DFT results

## monoclinic ordered MoS0.25Te1.75 (Cm, monoclinic)
LDA results
remark: doubtful: it includes the strain energy of another functional's geometry
ΔH_f: -0.37 eV atom⁻¹

## tetragonal Ga2 Pt2 Y1 (I4/mmm, tetragonal), -3% biaxial strain in the (110) plane
PBE results
calculated bandgap energy: 0.00 eV

## La2TaNbO8 (P2), +1% uniaxial strain along [001]
PBEsol results
distance from Nb to its farthest first-shell neighbor: 2.238 angstrom
average Poisson strain: -0.335 %

## monoclinic La4 O9 Y2 (C2/m, monoclinic), at 10 GPa
PBE results
m_h* (harmonic average over directions): 1.696 m_0

## tetragonal TcO2 (technetium dioxide) (I41/amd, tetragonal)
optB86b-vdW results
average volume per atom: 12.4 Å³ per atom

## C15b Laves phase MgCu4Sn, +0.75% uniaxial strain along [110]
PBE results
remark: doubtful
DOS near E_F (about ±0.2 eV): 0.152 states/eV per atom

## rhombohedral ordered In0.5Al0.5Sb (R3m, rhombohedral)
PET-OMAD-S+D3(BJ) (machine-learned potential) results
average volume per atom: 30.6 Å³ per atom

## orthorhombic Hf1 O8 Ti1 V2 (C222, orthorhombic), -1% biaxial strain in the (010) plane
PBEsol results
magnetic moment: 0.16 μB per atom